Computed values

1. ordered Ta1.5Nb0.5Ru [Amm2]: vdW-DF3-opt2 alloy formation enthalpy from the I4/mmm parent compounds Ta2Ru and Nb2Ru -1.815 meV/atom